Calculated properties

## Fe6BGe2 [P-62m], neutral Ge vacancy, 27-atom cell, from the pure elements
DFT (r2SCAN) results
remark: doubtful: it includes the strain energy of another functional's geometry
formation enthalpy: 1.35 eV

## Ge3SeSn2Te4 [Cm], neutral V_{Te} (site 2 of 4), 30-site supercell, all Δμ = 0 relative to the elemental phases
r²SCAN+SOC results
remark: doubtful: it includes the strain energy of another functional's geometry
formation enthalpy: 2.26 eV

## ordered Sn0.25Si0.75O2 [C2], neutral V_{Si} (site 1 of 2), 24-site supercell, all Δμ = 0 relative to the elemental phases
DFT-PBEsol results
formation enthalpy: 15.95 eV

## Ca6FeN5 [P63/mcm], neutral N interstitial, 24-atom cell, from the pure elements
mBEEF results
remark: doubtful: it includes the strain energy of another functional's geometry
formation enthalpy: 0.14 eV

## B2Cr5Ge [I4/mcm], neutral V_{B}, 32-site supercell, all Δμ = 0 relative to the elemental phases
DFT-PBEsol results
formation enthalpy: 2.34 eV

## Ga2In2IrSr [Pmma], neutral V_{Ir}, 24-site supercell, all Δμ = 0 relative to the elemental phases
DFT-PBEsol results
formation enthalpy: 1.78 eV

## MgZnO2 [P63mc], neutral O vacancy (next to 3 Mg and 1 Zn), 32-atom cell, from the pure elements
MACE-MPA-0 (machine-learned potential) results
formation enthalpy: 5.96 eV

## B4Rh3Sc [P6_3/m], neutral V_{Rh}, 32-site supercell, all Δμ = 0 relative to the elemental phases
hybrid DFT (HSE06) results
remark: doubtful: it includes the strain energy of another functional's geometry
formation enthalpy: 4.18 eV

## Ba2Rh [P-3m1], neutral Rh_{i}, supercell size: 36 atoms, chemical potential limit: Rh-rich
PET-MAD-S 1.6 (machine-learned potential) results
remark: doubtful: the cells may differ in a second way, such as a distortion that only some of them made, so their differences needn't come from the stated change
formation enthalpy: 0.59 eV

## Nb2O7Sr3 [I4/mmm], neutral V_{O} (site 1 of 3), 24-site supercell, all Δμ = 0 relative to the elemental phases
DFT (LDA) results
remark: doubtful: it includes the strain energy of another functional's geometry
formation enthalpy: 6.96 eV

## AgCaSi2Zn [I-4m2], neutral Ag_{i}, 25-site supercell, all Δμ = 0 relative to the elemental phases
DFT-PBEsol results
formation enthalpy: 2.48 eV

## Mg2RhZr [F-43m], neutral V_{Rh}, 32-site supercell, all Δμ = 0 relative to the elemental phases
AM05 results
remark: doubtful: it includes the strain energy of another functional's geometry
formation enthalpy: 3.08 eV

## Cu2P3Y2 [P-1], neutral V_{P} (4-fold site), 28-site supercell, all Δμ = 0 relative to the elemental phases
PET-OMat-S (machine-learned potential) results
formation enthalpy: 2.66 eV

## FePd4Ti [Cmmm], neutral Pd_{Fe}, 36-site supercell, all Δμ = 0 relative to the elemental phases
DFT-PBEsol results
formation enthalpy: -0.60 eV

## Co3NiSi6V2 [R3m], neutral v_{Co} (site 3 of 3), 36-site supercell, all Δμ = 0 relative to the elemental phases
BEEF-vdW results
remark: doubtful: it includes the strain energy of another functional's geometry
formation enthalpy: 1.79 eV

## Y3PdZn3Si2 [P31m], neutral Si vacancy, 27-atom cell, from the pure elements
mBEEF results
remark: doubtful: it includes the strain energy of another functional's geometry
formation enthalpy: 2.01 eV

## NbWMo2Si8 [I4/mmm], neutral Si vacancy (next to 1 Mo, 2 Nb, 5 Si and 2 W), 24-atom cell, from the pure elements
DFT (r2SCAN) results
formation enthalpy: 2.96 eV

## MgNi [P6_3/mmc], neutral Mg_{Ni}, supercell size: 36 atoms, chemical potential limit: Ni-rich
hybrid DFT (HSE06) results
remark: doubtful: it includes the strain energy of another functional's geometry
formation enthalpy: 0.79 eV

## Al3Nb12Sn [Pmmm], neutral Al_{Nb} (site 2 of 5), 32-site supercell, all Δμ = 0 relative to the elemental phases
DFT (r2SCAN) results
formation enthalpy: -0.27 eV

## CrGaMgS4 [Imma], neutral V_{Mg}, 28-site supercell, all Δμ = 0 relative to the elemental phases
DFT (r2SCAN) results
formation enthalpy: 5.15 eV

## GaAlBN3 [Cc], neutral Al-on-B antisite, 36-atom cell, from the pure elements
r²SCAN+rVV10 results
remark: doubtful: it includes the strain energy of another functional's geometry
formation enthalpy: -0.86 eV

## Au4CuSi3Sr2 [P-4m2], neutral Cu_{Au} (site 1 of 3), 30-site supercell, all Δμ = 0 relative to the elemental phases
DFT (r2SCAN) results
formation enthalpy: 0.42 eV

## Mg3Y3Ir2Zn [P31m], neutral Y vacancy, 27-atom cell, from the pure elements
PET-OMat-S (machine-learned potential) results
formation enthalpy: 1.78 eV

## GeIrTi [P-6m2], neutral V_{Ti}, 36-site supercell, all Δμ = 0 relative to the elemental phases
hybrid DFT (HSE06) results
remark: doubtful: it includes the strain energy of another functional's geometry
formation enthalpy: 3.23 eV